{"compound": "BaYCu2Pb2", "space_group": "#164", "method": "DFT (r2SCAN)", "formation energy [eV per atom]": -0.48}
{"compound": "C32H26N2O4", "space_group": "P-1", "method": "DFT-LDA", "remark": "doubtful: it includes the strain energy of another functional's geometry", "formation energy [eV per atom]": -0.23}
{"compound": "TlYbS2", "space_group": "#194", "method": "MACE-MPA-0 (machine-learned potential)", "remark": "doubtful: it relaxed to a cell whose proportions differ from the given one's by over 8%", "formation energy [eV per atom]": -1.09}
{"compound": "Pt6FeCo5", "space_group": "#71", "method": "DFT (r2SCAN)", "remark": "doubtful: it includes the strain energy of another functional's geometry", "formation energy [eV per atom]": -0.07}
{"compound": "Pt4Au2Ag3", "space_group": "#12", "method": "DFT (r2SCAN)", "formation energy [eV per atom]": 0.01}
{"compound": "Co4AuSn5", "space_group": "P4/mmm", "method": "LAK", "remark": "doubtful: it includes the strain energy of another functional's geometry", "formation energy [eV per atom]": 0.45}
{"compound": "Ti3SnC", "space_group": "#221", "method": "DFT (r2SCAN)", "formation energy [eV per atom]": -0.68}
{"compound": "Ba2N6BrCl", "space_group": "#6", "method": "PET-MAD-S 1.6 (machine-learned potential)", "formation energy [eV per atom]": -1.08}